We ran ωB97M-V//r²SCAN+rVV10 on the reaction WF6 → WF5* + F* at a full inhibitor layer of acetic acid (bound by AcOH + OH* → C2H3O2* + H2O; 3.4 per nm²) on amorphous SiO2 surface with an OH density of 4.1 nm⁻² (cell footprint 1.45 nm²) (remark: not checked against measurements; one patch of a glass that a learned potential made; the slab has a lower form) and found that its transition-state energy (relative to the separated reactants) is 0.63 eV, its activation barrier (from the adsorbed state) is 1.06 eV and its shift of the transition-state energy by the inhibitor (inhibited less uninhibited surface, each at its best site) is 0.30 eV.